First-principles data

## monoclinic Ca4CdSe6Sr in C2/m, -1.2% isotropic strain within the (010) plane
HSE06 results
computed direct gap Eg,dir: 2.926 eV

## monoclinic In2Sb in C2/m
PBEsol results
remark: without LO-TO splitting
top zone-centre optical mode: 117 cm⁻¹

## Cs2CuAuI6 in I4/mmm
r²SCAN results
E_form: -0.99 eV per atom

## TiAgAl5 in P4/mmm
optB86b-vdW results
E_form: -0.13 eV per atom

## CeFeCoP2 in I-4m2
r²SCAN results
remark: doubtful: the cell and its end members may not have kept one structure
mixing energy relative to CeFe2P2 and CeCo2P2 in the I4/mmm structure: 23.88 meV per atom

## Bi2In2S5O in P1
r²SCAN results
crystal density: 5.843 g cm⁻³
average nearest-neighbor distance: 2.382 Å
lattice parameter a: 6.467 Å
lattice constant b: 6.640 Å
c-axis lattice parameter: 6.862 Å
average distance between O and its 4 nearest neighbours: 2.524 Å

## trigonal CsF6LiNi in P312
r²SCAN results
remark: without LO-TO splitting
top zone-centre optical mode: 661 cm⁻¹

## AlB2Mn2 MAB phase in Cmmm, under biaxial strain of +3% in the (001) plane, other dimensions fixed
LDA results
magnetization M: 0.17 Bohr magnetons per atom

## tetragonal LuSiTi in P4/nmm
r²SCAN results
E_form: -0.73 eV per atom

## L12 InPt3 in Pm-3m, uniaxially strained by +2.25% along [111], zero transverse strain
PBEsol results
density of states within about 0.2 eV of the Fermi energy: 0.774 states/eV per atom
mean Fermi speed: 3.863 10⁵ m/s
E(ε) − E(0): 8.426 meV per atom
longitudinal stress in uniaxial tension (+) or compression (−): 7.221 GPa

## Ag4S3O3 in P1, +2% biaxial strain in the (100) plane, other dimensions held
LAK results
computed band-gap energy: 0.28 eV

## orthorhombic Ag3NbSe2Te2 in Cmm2
PBEsol results
static refractive index n(0) averaged over directions: 2.663

## monoclinic Hf2PtSSe3Te2 in Cm, +2% isotropic strain within the (001) plane
rVV10 results
softest optical mode frequency at q = 0 (negative if unstable): 40.67 cm⁻¹

## TiMo3 in Fm-3m
PBEsol results
electron-phonon coupling parameter: 0.343
mean free path of electrons at 300 K: 9.772 nm

## cubic Ba2ErO6P in Fm-3m
PBEsol results
volume: 12.6 Å³/atom

## tetragonal AgMoNi2 in I4/mmm
PET-OMat-S (machine-learned potential) results
remark: without LO-TO splitting
top zone-centre optical mode: 220 cm⁻¹

## trigonal ordered Ga0.5In0.5As0.5Sb0.5 in P3m1, +1.5% isotropic strain within the (11-20) plane
PBEsol results
E(ε) − E(0): 4.226 meV per atom
average of the two in-plane principal stresses (tension taken as positive): 1.563 GPa

## orthorhombic GeO4Pb in Pnc2
r²SCAN results
remark: doubtful
directionally averaged hole effective mass (harmonic mean): 2.417 m₀

## Na3Ca3AsSb2 in P-62m
PBEsol results
remark: without LO-TO splitting
top zone-centre optical mode: 228 cm⁻¹

## Mg2SiGeP4 in I-4
AM05 results
directionally averaged hole effective mass (harmonic mean): 0.336 m₀

## trigonal CNb2 in P-3m1
HISS results
density of states within about 0.4 eV of the Fermi energy: 0.241 states/eV per atom

## wurtzite BeO, -1.5% isotropic strain within the (11-20) plane
PBEsol on HSE06 bands with spin–orbit coupling results
orientation-averaged electron mobility at 300 K: 419.6 cm²/Vs
μn (∥ strain plane, avg., 300 K): 410.8 cm²/Vs
electron mobility perpendicular to the strained plane at 300 K: 437.3 cm²/Vs

## alpha-NaFeO2-type HfN2Sr
r²SCANh results
computed band-gap energy: 1.20 eV

## tetragonal CGeSi2 in P-4m2
PET-OMat-S (machine-learned potential) results
E_form: 0.25 eV per atom